At the r2SCAN level, Al2Cu3Pd3 (space group #166) (at 4 GPa) shows a density of states within about 0.2 eV of the Fermi level of 0.332 states/eV per atom. At the PBEsol level, LaHF (space group #216) (at 12 GPa) shows a density of states within about 0.2 eV of the Fermi level of 0.386 states/eV per atom and a mean Fermi velocity of 4.714 10⁵ m/s.